Calculated properties

compound	space group	system	method	remark	result
amorphous HfO2 with 6.7 OH per nm²	-	reaction OH* + Si(nBu)(OH)3 → C4H11O3Si* + H2O (Si(nBu)(OH)3 = butyltrihydroxysilane), 1.19 nm² cell	optB88-vdW//r2SCAN+rVV10	not checked against measurements; one patch of a glass that a learned potential made	reaction energy from the separated reactants to the adsorbed products -2.03 eV; reaction energy from the separated reactants to the separated products -1.02 eV; by-product desorption energy 1.00 eV
AlCl3 on clean C54-TiSi2(001)	-	coverage 0.64 × 10¹⁴ cm⁻², molecular state	optB88-vdW	not checked against measurements; the thin slab distorts; counts from the monomer, though the vapour can be largely dimers; the surface is metastable, as it has a lower form; at best metastable, as a reacted form is lower in r2SCAN+rVV10; a bond of the surface opens	adsorbate binding energy E_b (more negative = stronger binding) -2.94 eV
V_S–V_S vacancy pair (adjacent sites, same plane) in free-standing puckered ML GeS	-	-	hybrid DFT (HSE06)	the same atoms are lower as another defect; not checked against measurements	binding energy for neutral defects (> 0 is attractive) 0.17 eV
cubic BAs	F-43m	H on As's site, charge -1, 1 unpaired electron, H relaxed off the site, no free-carrier scattering, 1e20 defects/cm³	HSE06 (partly with r2SCAN force constants) + T-matrix and Boltzmann transport	the same calculation in r2SCAN missed its lab check on dopants that give free carriers; leaves out scattering by the defect's spin or reorientation	LTC at 300 K with a 20 nm boundary MFP 16.4 W/(m·K); LTC at 300 K with a 100 nm boundary MFP 35.3 W/(m·K); LTC at 300 K with a 1000 nm boundary MFP 58.4 W/(m·K)
5-atom Pd cluster on bare Ta-terminated θ-TaN(0001)	-	unreacted with the surface	RPBE	the same calculation in r2SCAN+rVV10 missed its lab check; a larger cell may hold a lower, longer shape	energy of the heaped or upright form less the flat-lying form 2.37 eV
aqueous [VOCl2(OH)(H2O)2]	-	distorted octahedral, singlet	ωB97M-V/SMD//B3LYP-D4 with no outer waters	-	E(HOMO) -10.650 eV; orbital energy of the possibly diffuse LUMO -1.470 eV; implicit solvation energy -95.0 kJ/mol; molecular dipole moment 10.08 D
HfZrO4	Pc	C on O's site next to N on O's site, polar orthorhombic phase, Hf and Zr in alternate (001) planes, charge -1, on the O site with 2 Hf at 2.12 to 2.24 Å and 2 Zr at 2.15 to 2.26 Å and the O site with 2 Zr at 2.04 to 2.16 Å and 1 Hf at 2.13 Å, atom: N with 1 C at 1.52 Å, 2 Hf at 2.07 to 2.88 Å and 2 Zr at 2.18 Å, part of the defect	PBEsol ΔSCF on r2SCAN geometries	such values missed their lab check	N 1s core-level shift with respect to N_O in the -1 charge state 1.26 eV
gas-phase negative ion formation via e⁻ + SiFI → SiF + I⁻	-	-	B2GP-PLYP-D3(BJ)//ωB97X-D3(BJ)	not checked against measurements	minimum energy thermochemically required for the reaction at 0 K 0.15 eV
(111) surface of TiN with a full oxygen overlayer where the next nitrogen layer would lie and hydrogen on every third oxygen atom	-	surface O atom (bonded to 3 Ti; 0.1 Å below the adsorbate-free surface's top heavy atom) beside intact adsorbed MoCl5, 1.08 nm⁻² coverage	PBEsol ΔSCF on r2SCAN+rVV10 geometries	its lab check passed, but had no case like this; an idealized termination; may be in another magnetic state; a bond of the surface opens	O 1s core-level binding energy relative to E_F (calibrated against one experimental peak) 529.95 eV
rhombohedral moly disulfide	-	point defect Y_Mo	G₀W₀@r2SCAN + r2SCAN+rVV10 relaxation energies	the carriers may be the host's own; less sure for a partly filled d or f shell; not converged with the cell's size; not checked against measurements	E(-/2-) - E_VBM 0.80 eV
gas-phase dissociative electron attachment e⁻ + SiMe3 → SiMe2⁻ + CH3	-	-	B2GP-PLYP-D3(BJ)//ωB97X-D3(BJ)	not checked against measurements	minimum energy thermochemically required for the reaction at 0 K 2.27 eV
aqueous conversion of [Mn(C2H6O7P2)(H2O)4] (octahedral, sextet, ligand bound by 2 phosphoryl O, protonated at alcohol O and phosphoryl O ×2) to [Mn(C2H6O7P2)(H2O)3] (trigonal bipyramidal, sextet, ligand bound by 2 phosphoryl O, protonated at alcohol O and phosphoryl O ×2)	-	balanced by liquid water; ligand, in any protonation state: 1-hydroxyethane-1,1-diphosphonate	LC-ωPBE-D3(BJ)/SMD//B3LYP-D4 with no outer waters	not checked against measurements	standard Gibbs free energy change at 25 °C 5.1 kJ/mol
sinoite (disilicon dinitride oxide)	-	point defect Ti_Si, charge -2, spin 1, about C1 symmetry, nucleus: Ti with 1 O at 1.91 Å and 3 N at 2.05 to 2.08 Å, part of the defect and with the most spin	PBEsol on HSE06 geometries	transition-metal guests' couplings missed their lab check; this charge is never the stable one; the ground state is unsure; much of the isotropic part may be the PAW potential's error; the orbital term is left out, and may be large	⁴⁷Ti Fermi contact term a_iso 20.8 MHz
4H-SiC	P63mc	Be on Si's site next to interstitial H, 4H polytype, charge -1, nearly C3v symmetry, atom: the defect's H, with 1 C and 1 Be as neighbours	DFT (r2SCAN)	-	bond angle θ(C-H-Be) 176 degrees
elementary step Al(CH3)3Br* → Al(CH3)3* + Br* on the Al-terminated (110) surface of γ-TiAl	-	-	RPBE//rev-vdW-DF2	only an estimate, as no saddle converged	E_TS − E_IS, with the adsorbed reactant as initial state 0.39 eV
aqueous oxidation of the Si-C bond of SiF3-CH3 (a cluster model of a low-k organosilicate) by peracetic acid	-	explicit solvation by 3 extra waters, 1 molar etchant, oxidation in more than one elementary step	ωB97M-V/SMD//B3LYP-D4	this method missed its lab check; probably too high, as this functional overestimates saddles with a long O-O bond	gas-phase electronic energy term in the Gibbs free energy barrier ΔG‡ at 25 °C 177.5 kJ/mol; implicit solvation contribution to the free energy barrier at 25 °C -101.6 kJ/mol; ΔZPVE term in ΔG‡ (25 °C) 4.3 kJ/mol; thermal contribution to the activation enthalpy (excluding zero-point energy) at 25 °C -4.2 kJ/mol; entropy term (-TΔS) of the free energy barrier at 25 °C 62.7 kJ/mol
MoF5* + SiI3* → MoF4* + SiFI3* on Mo3Si(110) (Si termination)	-	-	optB88-vdW//rev-vdW-DF2	the same calculation in rev-vdW-DF2 missed its lab check	E_a relative to separately adsorbed reactants 1.23 eV
polar orthorhombic (Pca21) Hf0.5Zr0.5O2 with La on 6.25% of the cation sites and compensating vacancies on 1.56% of the O sites	-	(111) film, +1% epitaxial strain, one Hf15Zr15La2O63 SQS supercell	r2SCAN+rVV10	-	volume per cation 34.56 Å3; d_polar, anion average, referenced to fluorite sites 0.269 Å; half the trace of the in-plane stress tensor (tensile positive) 3.5 GPa
an interstitial O2 molecule in amorphous In-Zn oxide (In:Zn = 2:1)	-	at a site beside a void where it rests at charge 0 as a triplet O2 molecule, with O bonded to Zn at 2.33 Å, and O bonded to Zn at 2.35 Å, Fermi level at the conduction band minimum, against O2 gas	HISS	a learned potential made the glass; not checked against measurements, and a related check on crystals missed; without dispersion; one site in one model; includes a lasting rearrangement of the glass	E_form, charge state -1 -0.08 eV; E_form, charge state -2 -1.09 eV
(0001) surface of AlN, three quarters of its topmost aluminum atoms capped by NH2 and the remainder by NH3, following adsorption of 1.0 HF per square nanometer	-	removal of one surface atom as NH3(g), A = 1.00 nm² per surface cell	RPBE//r2SCAN+rVV10	not checked against measurements; an upper bound; the polar slab has an unscreened field	energy cost of removal at the easiest site found, with any ligands abstracted from the surface 0.02 eV
Si(100)-(2×1):H, one H per surface dimer atom	-	reaction Si-H* + SiH2(NEt2)2 → Si-SiH2(NEt2)* + HNEt2 (ligand exchange on a hydrogen-ended surface), lateral cell area of 1.18 nm²	ωB97M-V//r2SCAN+rVV10	not checked against measurements; a higher saddle may lie on the way; a lower path may exist; crowded by its periodic images; the by-product is still bonded; the saddle covers only part of the step; the saddle may be that of another motion	reverse barrier from the adsorbed products 0.18 eV
F on O's site in amorphous In-Zn oxide (In:Zn = 1:5)	-	at an O site originally bonded to Zn at 1.93 Å, Zn at 1.99 Å, Zn at 2.04 Å, Zn at 2.07 Å	HISS	a learned potential made the glass; not checked against measurements; one site in one model	V_O filling energy per ½F2 (charge 0 vacant, +1 occupied, ε_F at the CBM, negative if energy is released) -5.04 eV; V_O filling energy per ½F2 (charge +2 vacant, +1 occupied, ε_F at the CBM, negative if energy is released) -4.63 eV
aqueous half-reaction [Cu(NH2OH)(H2O)5]²⁺ + e⁻ ⇌ [Cu(NH2OH)(H2O)3]⁺ + 2 H2O	-	ligand, in any protonation state: hydroxylamine	ωB97M-V/SMD//B3LYP-D4 with no outer waters and a literature proton hydration energy	this method missed its lab check; the method's mean absolute error on like measurements is 0.49 V	E⁰ vs. standard hydrogen electrode 0.72 V
single Pt atom on freestanding pristine monolayer TiS2 in the 1T phase	-	transition-state structure for through-plane migration across the sheet	r2SCAN+rVV10	-	energy cost of deforming the sheet 3.15 eV